- Si [Fd-3m, no. 227], Sb_Si at the ISF on the (111) plane, charge 0, with its carrier, as in a heavily doped crystal, relative to its site in the bulk: r2SCAN (VASP) (remark: not checked against measurements; may be wrong, to judge by measurements) E_site at d = 0.4 Å from the fault center (hexagonal layer) -0.069 eV, E_site at d = 2.8 Å from the fault center (hexagonal layer) -0.036 eV, relative energy of the site with local cubic stacking at a distance of 3.6 Å from the middle of the fault -0.017 eV, relative energy of the site with local cubic stacking at a distance of 5.9 Å from the middle of the fault 0.006 eV, relative energy of the site with local cubic stacking at a distance of 9.8 Å from the middle of the fault -0.001 eV
- GaAs [F-43m], As vacancy at the coherent twin boundary on (111), a rotation twin, charge +1, relative to its site in the bulk on the polar fault's lower-energy side: HSE06 on r2SCAN geometries (VASP) (remark: not checked against measurements; uncertain by about 0.005 eV from the potential step across the fault) site energy at 1.2 Å from the fault center toward the cation face (hexagonal stacking) -0.039 eV, site energy E_site in cubic (ABC) stacking at a distance of 2.1 Å from the central plane of the fault in the anion-face direction -0.045 eV
- AlP [F-43m], interstitial Na at the intrinsic stacking fault on (111), charge +1, relative to its lowest site in the bulk on the polar fault's lower-energy side: HSE06 on r2SCAN geometries (VASP) (remark: not checked against measurements; uncertain by about 0.005 eV from the potential step across the fault) site energy E_site for a position adjacent to 3 P and 3 Al, offset 1.5 Å from the middle of the fault toward the cation-polar face -0.592 eV
- Au [Fm-3m, no. 225], silver on a gold site at a coherent twin boundary (CTB) on (111), relative to its site in the bulk: RPBE on rescaled r2SCAN geometries (VASP) (remark: not checked against measurements) E_site at d = 0.0 Å from the fault center (hexagonal layer) -0.001 eV, relative energy of the site with local cubic stacking at a distance of 2.4 Å from the middle of the fault -0.001 eV
- gallium phosphide (GaP) [F-43m, no. 216], Sn_Ga at the ISF on the (111) plane, charge +1, relative to its site in the bulk on the polar fault's lower-energy side: PBEsol on rescaled r2SCAN geometries (VASP) (remark: not checked against measurements; uncertain by about 0.005 eV from the potential step across the fault) site energy at 0.4 Å from the fault center toward the cation face (hexagonal stacking) -0.031 eV, relative energy of the site in a hexagonally stacked layer 2.8 Å from the fault centre towards the anion-terminated face -0.020 eV
- aluminum antimonide (AlSb) [F-43m, no. 216], Te_Sb at the ISF on the (111) plane, charge +1, relative to its site in the bulk on the polar fault's lower-energy side: HSE06 on r2SCAN geometries (VASP) (remark: not checked against measurements; uncertain by about 0.005 eV from the potential step across the fault) relative energy of the site in a hexagonally stacked layer 0.5 Å from the fault centre towards the anion-terminated face -0.006 eV, site energy at 3.1 Å from the fault center toward the cation face (hexagonal stacking) -0.006 eV
- Ru [Fm-3m, no. 225], Be_Ru at the ISF on the (111) plane, relative to its site in the bulk: RPBE on rescaled r2SCAN geometries (VASP) (remark: not checked against measurements) E_site at d = 1.1 Å from the fault center (hexagonal layer) 0.106 eV, relative energy of the site with local cubic stacking at a distance of 3.2 Å from the middle of the fault 0.024 eV, relative energy of the site with local cubic stacking at a distance of 5.4 Å from the middle of the fault -0.061 eV
- indium phosphide (InP) [F-43m, no. 216], cadmium on an indium site at a coherent twin boundary (CTB) on (111), a rotation twin, charge -1, relative to its site in the bulk on the polar fault's lower-energy side: PBEsol on rescaled r2SCAN geometries (VASP) (remark: not checked against measurements; uncertain by about 0.005 eV from the potential step across the fault) relative energy of the site in a hexagonally stacked layer 1.3 Å from the fault centre towards the anion-terminated face 0.007 eV, site energy at 2.1 Å from the fault center toward the cation face (cubic stacking) 0.022 eV, site energy E_site in cubic (ABC) stacking at a distance of 4.7 Å from the central plane of the fault in the anion-face direction 0.000 eV